At the GGA-PBEsol level, nitrogen atoms inserted at random interstitial positions in rhodium aluminide (RhAl) (space group Pm-3m) (N_defects/N_sites = 6.1/100) (remark: a cell changed shape, which a film might not allow; not fully relaxed) shows a typical spacing from one nitrogen atom to the closest other nitrogen atom of 3.59 Å, a typical shortest N–Al distance for each N atom of 1.84 Å, a typical shortest N–Rh distance for each N atom of 2.11 Å, a typical spacing from one aluminum atom to the closest other aluminum atom of 2.90 Å, a typical shortest Al–Rh distance for each Al atom of 2.52 Å and a typical spacing from one rhodium atom to the closest other rhodium atom of 2.92 Å.
According to rev-vdW-DF2, the elementary step HCHO* → HCO* + H* at the Al/Ni-terminated (110) surface of NiAl (remark: not checked against measurements) has a reaction energy at infinite separation of the adsorbed species of 0.24 eV.
At the harmonic transition-state theory on r2SCAN+rVV10//rev-vdW-DF2 level, the dissociation of adsorbed CCCHCHCHCO into adsorbed CCHCHCHCC and O on Cu(111) (remark: the same calculation in rev-vdW-DF2 missed its lab check on barriers) shows a lg(k_fwd/s⁻¹) at 200 °C of 2.4, a lg(k_fwd/s⁻¹) at 300 °C of 3.8, a lg(k_fwd/s⁻¹) at 400 °C of 4.8 and a lg(k_rev/s⁻¹) at 300 °C, site-normalised, unit coverages of 4.0.
At the r²SCAN level, a Zn atom (bonded to 4 O; 3.17 Å from the defect) at an O vacancy holding two H (charge +2; as one H on metal and a hydroxyl; the missing O was bonded to 1 In, 1 Ga and 2 Zn; nearest metals Ga at 1.9 Å, Zn at 2.1 Å, Zn at 2.5 Å, In at 2.6 Å and Ga at 3.5 Å) in amorphous InGaZnO4 cooled from the melt at 3 K/ps (remark: not checked against measurements; a learned potential made the glass; includes a lasting rearrangement of the glass; without the cell's charged background, about 0.2 eV higher per unit of positive charge; with the core hole its sign may differ) shows an initial-state chemical shift of the Zn 1s binding energy from its mean in the defect-free film of 0.56 eV and an initial-state Zn 1s core-level binding energy shift relative to the same atom in the defect-free structure of 0.16 eV.
At the HSE06 (partly with r2SCAN force constants) + T-matrix and Boltzmann transport level, the point defect Se_As in aluminum arsenide (AlAs) (charge state +1, free-carrier scattering neglected, defect concentration 1 × 10²⁰ cm⁻³) (remark: the same calculation in r2SCAN missed its lab check on dopants that give free carriers; the defect's scattering is probably a little low; the change in the bonds probably reaches beyond the atoms calculated) shows a lattice thermal conductivity at 300 K with a boundary scattering length of 20 nm of 8.90 W/(m·K), a lattice thermal conductivity at 300 K with a boundary scattering length of 100 nm of 25.2 W/(m·K) and a lattice thermal conductivity at 300 K with a boundary scattering length of 1000 nm of 60.2 W/(m·K).
According to ωB97X-D3(BJ), the gas-phase reaction Al(CH3CH(CH3)O)(CH3)2 + SiF(OSiH3)3 → Al(CH3)2F + Si(OSiH3)3(OCH(CH3)2) (second reactant: a molecular model of a fluoride; surface modeled: silica) has a d(Al–F) of the new bond in the first product of 1.67 Å, a Mayer bond order of the new Al-F bond in the first product of 1.06, a Hirshfeld charge of Al in the first product of 0.65 e, a length of the newly formed Si–O bond in the second product of 1.62 Å, a Mayer bond index for the Si-O bond formed in the second product of 1.22 and a Si Hirshfeld charge (reaction site, product 2) of 0.60 e.
At the harmonic transition-state theory on r2SCAN+rVV10//rev-vdW-DF2 level, *SiH2I → *SiHI + *H on t-WSi2(112) (tetragonal phase, Si-terminated) (remark: the same calculation in rev-vdW-DF2 missed its lab check on barriers) shows a lg(k_fwd/s⁻¹) at 200 °C of 6.9, a lg(k_fwd/s⁻¹) at 300 °C of 7.8, a lg(k_fwd/s⁻¹) at 400 °C of 8.4 and a lg(k_rev/s⁻¹) at 300 °C, site-normalised, unit coverages of 3.1.
According to RPBE//rev-vdW-DF2, the reaction I2* → 2 I* on Si-terminated TaSi2(10-12) (remark: the saddle is mainly another motion than the bond's breaking) has an intrinsic activation energy of the surface step, from the adsorbed reactant of 0.15 eV and an ETS relative to the gas-phase reactant of -0.14 eV.
According to transition-state theory on optB88-vdW//r2SCAN+rVV10, the reaction [C6H13S]* + Mo(CO)6 → [C6H13S]Mo(CO)5* + CO at a full inhibitor layer of hexanethiol (bound by HexSH → C6H13S* + ½ H2; 6.1 per nm²) on bare tungsten(110) (supercell area 1.48 nm², p_gas = 10 Pa) (remark: not checked against measurements; a higher saddle may lie on the way; from a constrained structure, not a true saddle; other bonds change too; the separated products may be too high; the top may be a constrained point on the way into the layer; with estimated vibrations) has a log10 of the net rate per site in s⁻¹ at 150 °C, for this reaction in the absence of competing ones of -37.7, a log10 of the net rate per site in s⁻¹ at 250 °C, for this reaction in the absence of competing ones of -31.0 and a log10 of the net rate per site in s⁻¹ at 350 °C, for this reaction in the absence of competing ones of -26.4.
At the rev-vdW-DF2 level, CHCHCCHO* + O* → CHCHCCO* + OH* on Ru(10-15) (remark: not checked against measurements) shows a reaction energy at infinite separation of the adsorbed species of 0.30 eV.
According to r2SCAN+rVV10, one He atom in a-SiO2 (1 OH per 6 Si, Si36O75H6 supercell) (transition state at the bottleneck of one cell, ring of 7 Si and 7 O atoms, centered 1.98 Å from the nearest atom of the unperturbed glass, shortest contact He–H 2.07 Å) (remark: the glass is a bond-switching model) has a harmonic wavenumber ν̃ of the highest-frequency guest mode in a rigid glass matrix of 460 cm^-1 and a 2nd highest harmonic frequency of the guest (host atoms fixed) of 330 cm^-1.
According to ωB97M-V/SMD//B3LYP-D4, the third intermediate in the aqueous cleavage of the Ga-O bond of Ga(OH)2(H2O)-OSi(OH)3 (a cluster model of a silicate of Ga) by HF2⁻ (3 further explicit waters, etchant at 1 mol/L, a path on which the metal first binds the new group; at this point: with the bond whole and a new group other than water on the metal) has a Wiberg bond order (WBO) of the gallium–oxygen bond to the leaving group of 0.28, a partial charge on the central Ga from IAO population analysis of 1.38 e and a partial charge on the leaving oxygen from intrinsic atomic orbital analysis of -0.87 e.
According to HISS, one extra H2O molecule (intact or dissociated into two OH groups) in amorphous In-Ga-Zn-O (In:Ga:Zn = 1:4:1) (at a site beside a void where it rests at charge 0 as two hydroxyls, with O bonded to In at 2.10 Å, In at 2.20 Å, and O bonded to Zn at 1.97 Å, In at 2.16 Å, Fermi level at the conduction band minimum, against water vapour) (remark: a learned potential made the glass; not checked against measurements, and a related check on crystals missed; without dispersion; one site in one model) has a ΔEf (charge 0) of -1.17 eV.
At the r2SCAN + dilute-defect thermodynamics with r2SCAN vibrations level, the point defect Al_Hf in HfAl intermetallic (space group Cmcm) (remark: not checked against measurements) shows a log10 of the equilibrium defect concentration per lattice site at 400 °C in the stoichiometric crystal of -9.6, a log10 of the equilibrium defect concentration per lattice site at 400 °C with 0.2 at.% excess Al of -2.7 and a log10 of the equilibrium defect concentration per lattice site at 400 °C with 0.2 at.% excess Hf of -16.5.
At the r²SCAN level, polar o-HfO2 with 18.8% of the cations replaced by Sb and 4.69% of the O sites left vacant as compensation (fully relaxed Hf26Sb6O61 supercell, one special quasi-random structure) (remark: not checked against measurements) shows a unit-cell edge length a of 5.339 Å, a unit-cell edge b of 5.082 Å and a c of 5.124 Å.
According to optB88-vdW//rev-vdW-DF2, the reaction CH3NHC* → CH3NC* + H* on Si-terminated MnP-type RhSi(011) (axes b < a < c) (remark: the same calculation in rev-vdW-DF2 missed its lab check) has an intrinsic activation energy of the surface step, from the adsorbed reactant of 1.05 eV.
At the scalar-relativistic r2SCAN level, a single gas-phase pair of neutral B and Pt atoms (energetically most favorable electronic state identified) shows a highest occupied molecular orbital (HOMO) energy at r = 1.1 Å of -4.78 eV, a highest occupied molecular orbital (HOMO) energy at r = 1.2 Å of -5.01 eV, a highest occupied molecular orbital (HOMO) energy at r = 1.3 Å of -5.23 eV, a highest occupied molecular orbital (HOMO) energy at r = 1.4 Å of -5.42 eV and a highest occupied molecular orbital (HOMO) energy at r = 1.5 Å of -5.57 eV.
At the r2SCAN on r2SCAN+rVV10 geometries level, one H2 molecule in amorphous SiO2 (at one cell's bottleneck, in a ring of 6 Si and 6 O atoms, centred 2.3 Å from the nearest atom of the undisturbed glass, closest contact H to O 2.42 Å) (remark: not checked against measurements; a learned potential made the glass) shows a percolation barrier for permeation through the glass, measured from the free gas of 0.34 eV and a bottleneck energy of the easiest diffusion path through the glass, relative to the most stable site of 0.38 eV.
According to rev-vdW-DF2, CH3NC adsorbed on Al-terminated γ-TiAl(110) has a smallest bond length between C of the adsorbate and Ti of the surface of 2.00 Å, a smallest bond length between C of the adsorbate and Al of the surface of 2.09 Å, a smallest bond length between N of the adsorbate and Al of the surface of 1.91 Å, a smallest bond length between N of the adsorbate and Ti of the surface of 2.45 Å, a longest C-N bond length in the adsorbate of 1.46 Å and a C-H bond length of the adsorbed species of 1.10 Å.
At the scalar-relativistic PBE0 level, a single gas-phase pair of neutral Rb and Au atoms (lowest state found, referenced to the free atoms) (remark: not checked against measurements) shows an interaction potential at an internuclear distance of 2.4 Å of -1.530 eV.
At the r2SCAN+rVV10 level, atomic H adsorbed on Co(0001), with a full layer of H in fcc hollows (adsorbate loading of 1.19 per nm²) (remark: not checked against measurements) shows an adsorption energy E_ads (negative = exothermic) of -1.96 eV and a ΔE_ads relative to ½ H2(g) of 0.38 eV.
According to DFT-LDA, rutile-structured TiO2 with 1 aluminum substituted for titanium and 1 interstitially incorporated lithium per 8 formula units (most stable configuration found, cell and ions fully relaxed, P1 symmetry, ideal rutile axes (a ≤ b)) (remark: the same calculation in PBEsol on the r2SCAN+rVV10 structure missed its lab check) has an ion-clamped dielectric constant in the a direction of 6.41, a high-frequency relative permittivity ε∞ in the b direction of 6.55 and a cc component of the high-frequency dielectric tensor ε∞ of 7.61.
At the rev-vdW-DF2 level, the reaction C2H2* → 2 CH* on Ir(111) precovered with 7.8 CH per nm² (A = 1.03 nm²) (remark: not checked against measurements) shows a reaction energy at infinite separation of the adsorbed species of -0.13 eV.
At the r2SCAN+rVV10 level, Zn and Zr co-doped wurtzite GaN (8.33% and 8.33% of cation sites, respectively) ((0001) growth plane, 0% biaxial strain, disorder represented by a single quasi-random Ga40Zn4Zr4N48 supercell) shows a mean Bader charge on Ga atoms of 1.66 e, a mean Bader charge on Zn atoms of 1.11 e, a mean Bader charge on Zr atoms of 2.30 e and a mean Bader charge on N atoms of -1.67 e.